We ran r2SCAN meta-GGA on Li2CdGeO4 (space group Pmn2_1) and found that its powder d is 0.74 pm/V, its largest d with pump and harmonic polarised alike is 1.71 pm/V and its Miller ratio is 0.061 pm/V.
When BaSnF6 (barium hexafluorostannate) (space group R-3) is calculated with r2SCAN meta-GGA, the electron Frohlich coupling is 5.08, the electron polaron binding is 196 meV, the electron polaron mass is 2.6 m_e, the hole Frohlich coupling is 34.5 and the mean longitudinal polar phonon is 36 meV.
When Sr3Ga4O9 (space group P-1) is calculated with r2SCAN meta-GGA, the mean phonon frequency (Sr) is 136 cm-1, the mean phonon frequency (Ga) is 252 cm-1 and the mean phonon frequency (O) is 432 cm-1.
When Li2O (dilithium oxide) (space group Fm-3m) (T/K = 600) is calculated with r2SCAN meta-GGA, the lattice thermal conductivity is 10 W/(m K), the isotopically pure lattice thermal conductivity is 10 W/(m K), the lattice thermal conductivity in 100 nm grains is 9.2 W/(m K), the lattice thermal diffusivity is 2.2 mm²/s, the isochoric heat capacity is 4.70 MJ/(m³ K) and the heat capacity weighted anharmonic linewidth percent of frequency is 5.2.